We ran rev-vdW-DF2 on the (110) surface of WMoPt4 (P4/mmm) (5.8 Å film) and found that its vacuum work function is 5.41 eV.
We ran PET-MAD-S 1.6 (machine-learned potential) on CsK₅H₄F₂ (C2/m) and found that its V/N is 22.3 Å3/atom.